DFT results

At the HSE06 level, the Zr7Ca2O16 (01-12) surface in R-3, no. 148 (top layer O, then O and Zr, from the bulk band edges) shows a valence band maximum below the vacuum level of 7.0 eV.
At the r2SCAN level, the CoBaOS (130) surface in Cmcm, no. 63 (top layer Co, then Ba, from the bulk band edges) shows a valence band maximum below the vacuum level of 3.6 eV.